DFT results

We ran DFT (PBEsol) on the band of the Si-O stretch of O bonded to In and Si (one mode per cell) at the reacting site after the step O-H* + InMe3 → O-InMe2* + CH4 on Q³ α-cristobalite SiO2(101) surface (4.9 SiOH nm⁻²) (in-plane cell area of 1.6 nm²) (remark: not checked against measurements; the product may have lower forms) and found that its infrared intensity (per cell, field normal to the surface) is 160 km/mol.